rhombohedral F6 Sr1 Zr1 [R-3] by PET-MAD-S 1.6 (machine-learned potential) (remark: without LO-TO splitting) → highest optical phonon frequency at Γ 611 cm^-1